First-principles data

compound; case; functional; remark; log10 of the surface reaction rate constant relative to the adsorbed state, k in s⁻¹, T = 250 °C
amorphous SiO2 with 4.1 OH/nm²; "reaction [CHO2]* + Hf(NMe2)4 → NMe2* + [CHO2]Hf(NMe2)3 (Hf(NMe2)4 = tetrakis(dimethylamido)hafnium) at a full inhibitor layer of HCOOH (bound by HCOOH + OH* → CHO2* + H2O; 4.1 per nm²), 1.45 nm² periodic slab, gas held at 10 Pa"; transition-state theory on HSE06-D3(BJ)//r2SCAN+rVV10; "not checked against measurements; an unconfirmed saddle; one patch of a glass that a learned potential made; the slab has a lower form; with estimated vibrations"; 0.2